Relaxed structures from a DFT study of Ag on Si's site at the 30° Shockley partial in Si (Fd-3m)

They can include metastable forms and reference structures, such as a clean host or a free molecule. Learned potentials proposed many of the starting structures, and made any amorphous part.

The defect in the perfect supercell (AgSi575, charge +1), relaxed in r2SCAN:
576
Lattice="20.0042 -18.8602 0 20.0042 18.8602 0 0 0 15.3993" pbc="T T T"
Si 22.225 -15.722 0.002
Si 22.221 -13.364 0.006
Si 17.781 -12.572 0.001
Si 24.444 -12.582 0.011
Si 17.78 -10.215 0.003
Si 24.436 -10.226 0.016
Si 13.335 -9.429 -0.001
Si 20.003 -9.429 0.007
Si 26.659 -9.444 0.025
Si 13.336 -7.072 0.001
Si 20.003 -7.071 0.007
Si 26.628 -7.089 0.039
Si 8.89 -6.288 -0.002
Si 15.558 -6.286 0.004
Si 22.227 -6.286 0.011
Si 8.891 -3.931 0
Si 15.559 -3.928 0.004
Si 22.227 -3.928 0.007
Si 11.114 -3.145 0.002
Si 17.782 -3.142 0.005
Si 24.45 -3.144 0.005
Si 4.443 -0.79 -0.001
Si 11.113 -0.788 0.004
Si 17.781 -0.784 0.005
Si 24.45 -0.786 0.001
Si 6.666 -0.007 0.002
Si 13.336 -0.002 0.006
Si 20.004 0.001 0.004
Si 6.662 2.348 0.006
Si 13.335 2.356 0.008
Si 20.003 2.359 0.003
Si 8.885 3.127 0.01
Si 15.556 3.145 0.005
Si 22.226 3.144 0
Si 8.879 5.481 0.017
Si 15.555 5.504 0.007
Si 22.225 5.501 -0.001
Si 11.103 6.252 0.023
Si 17.778 6.287 0.002
Si 11.093 8.6 0.04
Si 17.776 8.645 -0.001
Si 13.319 9.366 0.041
Si 28.845 -6.302 0.072
Si 13.261 11.689 0.108
Si 18.892 -15.717 1.923
Si 18.89 -13.36 1.926
Si 25.554 -13.368 1.936
Si 14.447 -12.573 1.922
Si 21.112 -12.575 1.93
Si 14.446 -10.215 1.924
Si 21.109 -10.218 1.934
Si 27.77 -10.23 1.949
Si 10.001 -9.43 1.921
Si 16.669 -9.429 1.928
Si 23.33 -9.433 1.94
Si 10.002 -7.073 1.923
Si 16.669 -7.071 1.929
Si 23.32 -7.076 1.944
Si 12.225 -6.287 1.926
Si 18.892 -6.284 1.933
Si 5.556 -3.932 1.921
Si 12.226 -3.93 1.927
Si 18.892 -3.927 1.931
Si 25.563 -3.931 1.929
Si 32.232 -3.944 1.899
Si 27.791 -3.15 1.921
Si 7.779 -3.147 1.925
Si 14.448 -3.144 1.929
Si 21.116 -3.142 1.931
Si 34.448 -3.145 1.909
Si 1.109 -0.789 1.919
Si 7.778 -0.791 1.927
Si 14.448 -0.786 1.931
Si 21.115 -0.785 1.929
Si 27.787 -0.792 1.919
Si 34.452 -0.787 1.911
Si 3.332 -0.004 1.923
Si 10.001 -0.008 1.931
Si 16.67 0.001 1.93
Si 23.338 0 1.926
Si 30.014 -0.022 1.898
Si 36.674 0 1.915
Si 9.999 2.348 1.935
Si 30.012 2.345 1.905
Si 3.33 2.353 1.927
Si 16.669 2.359 1.931
Si 23.337 2.358 1.925
Si 36.674 2.358 1.919
Si 5.553 3.136 1.931
Si 12.223 3.128 1.938
Si 18.891 3.144 1.928
Si 25.56 3.142 1.921
Si 32.23 3.142 1.914
Si 12.221 5.482 1.947
Si 18.89 5.501 1.927
Si 25.56 5.5 1.921
Si 32.228 5.501 1.918
Si 7.772 6.274 1.941
Si 14.445 6.259 1.945
Si 21.113 6.287 1.924
Si 27.782 6.286 1.918
Si 21.112 8.644 1.921
Si 27.782 8.644 1.92
Si 16.657 9.428 1.921
Si 23.335 9.429 1.921
Si 16.627 11.785 1.895
Si 23.334 11.786 1.917
Si 18.865 12.573 1.901
Si 25.558 12.572 1.92
Si 18.886 14.93 1.91
Si 21.111 15.714 1.916
Si 29.977 -7.093 1.978
Si 25.536 -6.288 1.959
Si 32.194 -6.301 1.976
Si 14.448 8.609 1.965
Si 9.987 9.412 1.955
Si 20.003 -16.503 3.847
Si 15.558 -13.358 3.847
Si 11.113 -10.215 3.846
Si 13.335 -9.429 3.849
Si 8.89 -6.288 3.847
Si 8.891 -3.932 3.849
Si 35.562 -3.927 3.833
Si 4.444 -3.146 3.845
Si 31.115 -3.145 3.822
Si 4.444 -0.789 3.848
Si 31.119 -0.788 3.831
Si 37.786 -0.785 3.839
Si 0 0 3.844
Si 26.675 -0.003 3.845
Si 33.34 0.002 3.834
Si 26.673 2.355 3.844
Si 33.341 2.359 3.839
Si 28.897 3.137 3.833
Si 35.563 3.145 3.843
Si 22.225 5.501 3.849
Si 28.896 5.497 3.838
Si 24.448 6.285 3.846
Si 31.117 6.287 3.843
Si 17.776 8.646 3.849
Si 24.447 8.643 3.845
Si 19.999 9.431 3.845
Si 26.67 9.429 3.844
Si 19.988 11.787 3.831
Si 26.672 11.786 3.843
Si 15.547 12.576 3.834
Si 22.216 12.573 3.836
Si 22.224 14.93 3.84
Si 17.781 15.718 3.836
Si 22.225 -15.719 3.851
Si 22.223 -13.362 3.855
Si 17.78 -12.572 3.85
Si 24.445 -12.578 3.86
Si 17.779 -10.215 3.853
Si 24.442 -10.221 3.864
Si 20.001 -9.429 3.858
Si 26.663 -9.436 3.871
Si 13.337 -7.071 3.852
Si 19.997 -7.072 3.861
Si 26.657 -7.079 3.876
Si 15.56 -6.285 3.855
Si 22.217 -6.285 3.868
Si 28.875 -6.29 3.892
Si 15.559 -3.928 3.855
Si 22.228 -3.928 3.856
Si 28.894 -3.933 3.851
Si 11.114 -3.146 3.853
Si 17.782 -3.14 3.857
Si 24.452 -3.143 3.854
Si 11.114 -0.79 3.855
Si 17.781 -0.782 3.857
Si 24.451 -0.786 3.85
Si 6.667 -0.005 3.852
Si 13.336 -0.006 3.858
Si 20.004 0.001 3.855
Si 6.665 2.352 3.856
Si 13.336 2.35 3.863
Si 20.003 2.359 3.853
Si 8.888 3.136 3.859
Si 15.559 3.134 3.862
Si 22.226 3.143 3.85
Si 8.886 5.492 3.865
Si 15.561 5.489 3.869
Si 11.108 6.275 3.868
Si 17.778 6.287 3.852
Si 11.105 8.631 3.876
Si 13.326 9.419 3.871
Si 13.333 11.773 3.877
Si 32.231 -3.923 5.746
Si 18.894 -15.714 5.772
Si 18.892 -13.357 5.775
Si 25.559 -13.362 5.784
Si 14.447 -12.57 5.771
Si 21.114 -12.573 5.78
Si 14.447 -10.213 5.774
Si 21.113 -10.216 5.783
Si 27.779 -10.22 5.793
Si 10.001 -9.43 5.771
Si 16.669 -9.428 5.778
Si 23.335 -9.43 5.788
Si 10.001 -7.073 5.773
Si 16.67 -7.071 5.782
Si 23.334 -7.073 5.791
Si 30.001 -7.076 5.806
Si 12.224 -6.287 5.776
Si 18.893 -6.284 5.787
Si 25.555 -6.286 5.799
Si 32.218 -6.279 5.775
Si 5.558 -3.931 5.769
Si 12.225 -3.93 5.778
Si 18.895 -3.927 5.782
Si 25.561 -3.929 5.781
Si 7.78 -3.146 5.773
Si 14.448 -3.144 5.781
Si 21.118 -3.142 5.782
Si 27.784 -3.143 5.776
Si 34.453 -3.137 5.755
Si 1.114 -0.784 5.768
Si 7.78 -0.789 5.776
Si 14.448 -0.787 5.783
Si 21.117 -0.785 5.779
Si 27.785 -0.785 5.772
Si 34.454 -0.78 5.758
Si 3.336 0 5.772
Si 10.002 -0.003 5.78
Si 16.67 0.001 5.785
Si 23.34 0 5.777
Si 30.004 0.006 5.753
Si 36.677 0.004 5.763
Si 3.334 2.357 5.776
Si 10.001 2.354 5.784
Si 16.669 2.36 5.789
Si 23.338 2.357 5.775
Si 30.006 2.362 5.761
Si 36.675 2.362 5.767
Si 5.556 3.141 5.78
Si 12.223 3.139 5.786
Si 18.891 3.145 5.779
Si 25.561 3.141 5.771
Si 32.229 3.148 5.763
Si 12.223 5.496 5.791
Si 18.89 5.504 5.778
Si 25.56 5.499 5.771
Si 32.229 5.505 5.768
Si 7.777 6.283 5.788
Si 14.444 6.283 5.789
Si 21.113 6.287 5.774
Si 27.783 6.285 5.764
Si 14.446 8.64 5.794
Si 21.112 8.644 5.771
Si 27.782 8.643 5.768
Si 9.996 9.427 5.796
Si 16.665 9.433 5.775
Si 23.335 9.429 5.77
Si 16.674 11.79 5.756
Si 23.336 11.786 5.761
Si 18.895 12.577 5.761
Si 25.559 12.572 5.766
Si 18.896 14.934 5.76
Si 21.119 15.719 5.766
Si 20.007 -16.499 7.696
Si 22.229 -15.715 7.7
Si 15.56 -13.353 7.696
Si 22.227 -13.358 7.704
Si 17.782 -12.569 7.7
Si 24.45 -12.573 7.708
Si 11.112 -10.213 7.696
Si 17.782 -10.212 7.703
Si 24.449 -10.216 7.712
Si 13.335 -9.428 7.699
Si 20.005 -9.427 7.707
Si 26.671 -9.43 7.717
Si 13.335 -7.071 7.701
Si 20.009 -7.071 7.712
Si 26.676 -7.073 7.721
Si 8.888 -6.288 7.697
Si 15.557 -6.285 7.705
Si 22.235 -6.285 7.719
Si 28.897 -6.283 7.731
Si 8.89 -3.93 7.699
Si 15.56 -3.928 7.705
Si 22.23 -3.928 7.708
Si 28.899 -3.927 7.701
Si 35.573 -3.918 7.675
Si 4.451 -3.143 7.694
Si 11.113 -3.144 7.702
Si 17.783 -3.142 7.707
Si 24.454 -3.144 7.707
Si 31.115 -3.123 7.661
Si 4.449 -0.785 7.697
Si 11.114 -0.787 7.705
Si 17.783 -0.785 7.707
Si 24.451 -0.786 7.702
Si 31.119 -0.769 7.676
Si 37.792 -0.778 7.687
Si 0.006 0.005 7.692
Si 6.671 0 7.701
Si 13.336 0 7.707
Si 20.005 0.002 7.704
Si 26.673 -0.002 7.699
Si 33.343 0.011 7.681
Si 6.669 2.357 7.704
Si 13.335 2.359 7.711
Si 20.004 2.36 7.704
Si 26.672 2.357 7.696
Si 33.343 2.367 7.687
Si 8.891 3.142 7.708
Si 22.227 3.144 7.7
Si 15.554 3.152 7.714
Si 28.892 3.151 7.684
Si 35.565 3.15 7.691
Si 8.89 5.5 7.712
Si 15.553 5.515 7.719
Si 22.226 5.501 7.699
Si 28.893 5.507 7.691
Si 11.112 6.287 7.715
Si 17.779 6.291 7.704
Si 24.449 6.286 7.696
Si 31.116 6.29 7.692
Si 11.111 8.644 7.718
Si 17.778 8.648 7.701
Si 24.448 8.644 7.695
Si 13.33 9.44 7.716
Si 20.002 9.433 7.697
Si 26.671 9.428 7.694
Si 13.349 11.795 7.672
Si 20.018 11.789 7.68
Si 26.669 11.786 7.694
Si 15.567 12.586 7.678
Si 22.237 12.575 7.688
Si 22.234 14.933 7.688
Si 17.791 15.725 7.684
Si 18.898 -15.71 9.62
Si 18.895 -13.354 9.624
Si 25.562 -13.359 9.633
Si 14.448 -12.568 9.62
Si 21.118 -12.57 9.628
Si 14.447 -10.212 9.624
Si 21.117 -10.213 9.632
Si 27.785 -10.216 9.64
Si 10 -9.43 9.622
Si 16.67 -9.427 9.627
Si 23.341 -9.429 9.637
Si 10 -7.073 9.623
Si 16.67 -7.07 9.629
Si 23.353 -7.072 9.647
Si 12.223 -6.287 9.626
Si 18.893 -6.285 9.633
Si 32.233 -6.25 9.574
Si 5.558 -3.93 9.621
Si 12.225 -3.929 9.627
Si 18.894 -3.927 9.631
Si 25.569 -3.929 9.634
Si 32.239 -3.896 9.574
Si 7.78 -3.144 9.624
Si 14.447 -3.143 9.629
Si 21.117 -3.142 9.631
Si 27.793 -3.148 9.632
Si 34.464 -3.123 9.596
Si 1.119 -0.78 9.616
Si 7.781 -0.786 9.626
Si 14.448 -0.786 9.631
Si 21.116 -0.784 9.629
Si 27.787 -0.787 9.624
Si 34.461 -0.768 9.602
Si 3.341 0.003 9.621
Si 10.003 0 9.63
Si 16.669 0.002 9.631
Si 23.339 0.001 9.627
Si 30.001 0.022 9.594
Si 36.684 0.012 9.61
Si 3.337 2.36 9.625
Si 10.003 2.358 9.633
Si 16.669 2.361 9.633
Si 23.338 2.358 9.625
Si 30.005 2.375 9.609
Si 36.679 2.368 9.615
Si 5.559 3.144 9.629
Si 12.225 3.147 9.636
Si 18.892 3.146 9.628
Si 25.561 3.143 9.622
Si 32.23 3.152 9.611
Si 12.223 5.507 9.641
Si 18.891 5.503 9.628
Si 25.56 5.501 9.621
Si 32.229 5.508 9.617
Si 7.78 6.287 9.637
Si 14.438 6.312 9.648
Si 21.114 6.288 9.624
Si 27.782 6.286 9.619
Si 21.114 8.645 9.622
Si 27.782 8.644 9.621
Si 10.003 9.434 9.643
Si 16.668 9.443 9.629
Si 23.337 9.43 9.62
Si 16.708 11.798 9.583
Si 23.337 11.787 9.619
Si 18.921 12.584 9.604
Si 25.56 12.572 9.621
Si 18.91 14.94 9.604
Si 21.129 15.723 9.613
Si 30.023 -7.071 9.654
Si 25.585 -6.286 9.654
Si 14.436 8.685 9.655
Si 13.413 11.89 11.439
Si 20.01 -16.494 11.545
Si 22.232 -15.712 11.55
Si 15.561 -13.351 11.545
Si 17.784 -12.569 11.549
Si 11.112 -10.215 11.547
Si 13.335 -9.429 11.549
Si 8.889 -6.288 11.548
Si 8.891 -3.93 11.549
Si 35.599 -3.897 11.51
Si 4.447 -3.144 11.546
Si 31.118 -3.096 11.483
Si 4.447 -0.786 11.548
Si 37.8 -0.768 11.534
Si 31.12 -0.741 11.515
Si 0.013 0.01 11.541
Si 26.674 0 11.547
Si 33.35 0.017 11.526
Si 26.672 2.358 11.546
Si 33.345 2.374 11.536
Si 28.895 3.143 11.541
Si 35.569 3.153 11.541
Si 22.226 5.502 11.549
Si 28.895 5.502 11.544
Si 24.448 6.287 11.546
Si 31.117 6.288 11.544
Si 24.448 8.644 11.546
Si 20.002 9.432 11.547
Si 26.67 9.429 11.546
Si 20 11.79 11.543
Si 26.671 11.787 11.546
Si 15.619 12.609 11.505
Si 22.225 12.575 11.545
Si 22.228 14.932 11.543
Si 17.811 15.738 11.527
Si 22.229 -13.355 11.553
Si 24.453 -12.572 11.558
Si 17.782 -10.212 11.552
Si 24.451 -10.214 11.562
Si 20.006 -9.427 11.556
Si 26.68 -9.432 11.569
Si 13.335 -7.072 11.551
Si 20.005 -7.071 11.557
Si 26.71 -7.075 11.589
Si 15.558 -6.286 11.554
Si 22.229 -6.285 11.561
Si 28.97 -6.289 11.614
Si 15.559 -3.928 11.554
Si 22.229 -3.928 11.556
Si 28.913 -3.93 11.561
Si 11.114 -3.144 11.552
Si 17.782 -3.142 11.555
Si 24.453 -3.143 11.556
Si 11.114 -0.787 11.554
Si 17.782 -0.784 11.555
Si 24.451 -0.786 11.552
Si 6.67 0 11.551
Si 13.336 -0.001 11.556
Si 20.004 0.001 11.554
Si 6.669 2.357 11.554
Si 13.335 2.357 11.558
Si 20.004 2.359 11.553
Si 8.893 3.144 11.557
Si 15.556 3.147 11.557
Si 22.226 3.144 11.55
Si 8.892 5.504 11.562
Si 15.555 5.508 11.56
Si 11.115 6.298 11.567
Si 17.779 6.29 11.553
Si 17.779 8.648 11.551
Si 11.11 8.663 11.573
Si 13.313 9.51 11.598
Si 32.299 -3.831 13.344
Si 34.503 -3.099 13.434
Si 18.902 -15.708 13.471
Si 18.895 -13.352 13.475
Si 25.548 -13.374 13.484
Si 14.448 -12.572 13.471
Si 21.119 -12.57 13.479
Si 27.75 -10.252 13.501
Si 14.447 -10.214 13.474
Si 21.115 -10.213 13.482
Si 10.001 -9.43 13.472
Si 16.67 -9.429 13.477
Si 23.34 -9.429 13.486
Si 10.001 -7.073 13.473
Si 16.669 -7.071 13.478
Si 23.34 -7.073 13.485
Si 12.224 -6.287 13.476
Si 18.892 -6.285 13.481
Si 25.567 -6.287 13.494
Ag 32.217 -6.285 13.468
Si 5.557 -3.93 13.471
Si 12.225 -3.929 13.477
Si 18.893 -3.927 13.48
Si 25.564 -3.929 13.481
Si 7.78 -3.145 13.474
Si 14.447 -3.144 13.479
Si 21.116 -3.142 13.48
Si 27.787 -3.145 13.476
Si 1.111 -0.787 13.469
Si 7.779 -0.788 13.476
Si 14.448 -0.786 13.48
Si 21.116 -0.785 13.478
Si 27.786 -0.787 13.471
Si 34.474 -0.744 13.45
Si 3.333 -0.004 13.473
Si 10.002 -0.003 13.479
Si 16.669 0.002 13.48
Si 23.339 0 13.476
Si 30.01 -0.006 13.458
Si 36.697 0.021 13.46
Si 3.329 2.352 13.476
Si 10.001 2.355 13.482
Si 16.669 2.36 13.48
Si 23.338 2.358 13.475
Si 30.009 2.357 13.466
Si 36.683 2.375 13.466
Si 5.552 3.131 13.48
Si 12.223 3.141 13.483
Si 18.891 3.145 13.478
Si 25.561 3.143 13.471
Si 32.23 3.144 13.465
Si 12.221 5.5 13.488
Si 18.891 5.503 13.477
Si 25.56 5.501 13.471
Si 32.229 5.503 13.469
Si 7.767 6.258 13.49
Si 14.44 6.296 13.482
Si 21.113 6.288 13.474
Si 27.782 6.286 13.469
Si 21.113 8.645 13.472
Si 27.782 8.644 13.47
Si 14.439 8.66 13.489
Si 9.975 9.368 13.516
Si 16.664 9.434 13.475
Si 23.336 9.43 13.471
Si 16.652 11.789 13.46
Si 23.336 11.787 13.47
Si 18.881 12.576 13.467
Si 25.559 12.573 13.471
Si 18.891 14.933 13.462
Si 21.116 15.716 13.467
Si 29.932 -7.169 13.612
Si 31.146 -3.212 15.337
Si 20.002 -16.505 15.397
Si 15.557 -13.358 15.396
Si 11.113 -10.215 15.396
Si 28.902 -3.945 15.391
Si 35.545 -3.932 15.378
Si 4.444 -3.146 15.396
Si 31.133 -0.82 15.363
Si 37.783 -0.788 15.389
Si 26.674 -0.002 15.396
Si 33.346 -0.006 15.382
Si 26.672 2.356 15.395
Si 33.34 2.357 15.388
Si 28.895 3.141 15.39
Si 35.564 3.144 15.393
Si 28.895 5.5 15.393
Si 24.448 6.286 15.396
Si 31.117 6.287 15.394
Si 24.448 8.643 15.395
Si 19.999 9.431 15.396
Si 26.67 9.429 15.395
Si 19.996 11.788 15.389
Si 26.671 11.787 15.395
Si 15.474 12.569 15.351
Si 22.221 12.573 15.393
Si 22.225 14.929 15.392
Si 17.772 15.711 15.384
Si 20.003 18.857 15.394
